DFT (r2SCAN) gives InScGaAl2N5 (space group #8) a highest zone-centre vibration of the computed cell of 743.0 cm⁻¹ and an energy of mixing from InGa2Al2N5 and InSc2Al2N5 in the Imm2 structure of 12.68 meV/atom.

optPBE-vdW gives PoSe2 (space group #12) a highest zone-centre vibration of the computed cell of 175.7 cm⁻¹.

hybrid DFT (HSE06) predicts that cubic scandium(III) fluoride has a highest zone-centre vibration of the computed cell of 639.9 cm⁻¹.

DFT (r2SCAN) predicts that SiGeS2Se2 (space group #1) has a highest zone-centre vibration of the computed cell of 527.0 cm⁻¹ and an energy of mixing from GeSSe and SiSSe in the Cc structure of -4.431 meV/atom.

DFT (r2SCAN) predicts that ZrRu2Ge (space group #225) has a highest zone-centre vibration of the computed cell of 256.4 cm⁻¹.

PET-OMat-S (machine-learned potential) gives Y3PS2 (space group #164) a highest zone-centre vibration of the computed cell of 301.0 cm⁻¹.

Stillinger-Weber (force field) gives CdZn2S2Se (space group #44) a highest zone-centre vibration of the computed cell of 449.3 cm⁻¹.

hybrid DFT (HSE06) predicts that chalcopyrite copper gallium ditelluride has a highest zone-centre vibration of the computed cell of 208.5 cm⁻¹.

hybrid DFT (HSE06) gives Ca2SF2 (space group #139) a highest zone-centre vibration of the computed cell of 417.7 cm⁻¹.

DFT (r2SCAN) gives CsK2H6N3 (space group Cm) a highest zone-centre vibration of the computed cell of 3456 cm⁻¹.

DFT-PBEsol gives CaSnSe2 (space group #123) a highest zone-centre vibration of the computed cell of 185.3 cm⁻¹.

rVV10 gives W2SSe3 (space group #156) (remark: doubtful: it relaxed to a cell whose proportions differ from the given one's by over 8%) a highest zone-centre vibration of the computed cell of 392.1 cm⁻¹.

hybrid DFT (HSE06) gives Ca2Ga2O5 (space group #69) a highest zone-centre vibration of the computed cell of 745.7 cm⁻¹.

HSE06+D3 gives Zn2P2Se5S (space group P1) a highest zone-centre vibration of the computed cell of 560.0 cm⁻¹ and an energy of mixing from ZnPS3 and ZnPSe3 in the R-3 structure of 2.813 meV/atom.

DFT (r2SCAN) predicts that YbAgSb (space group #216) has a highest zone-centre vibration of the computed cell of 143.0 cm⁻¹.

DFT (r2SCAN) predicts that KInH2 (space group #63) has a highest zone-centre vibration of the computed cell of 1503 cm⁻¹.